DFT results

| Crystal | Space group | Theory | Position of the reflectivity dip [nm] | Reflectivity at the dip [%] |
|---|---|---|---|---|
| Y2Ni4GeP3 | P-4m2 | r²SCAN | 660 | 44 |
| Hf2MoZn | P4/mmm | r²SCAN | 510 | 44 |